First-principles data

We ran a dielectric-dependent hybrid + spin-orbit coupling on the LaInO3/LaYO3 heterojunction, coherently strained to (001)-oriented LaYO3 and found that its hole barrier from the first layer into the second is 0.197 eV, its computed first layer's gap is 4.559 eV and its computed second layer's gap is 6.857 eV.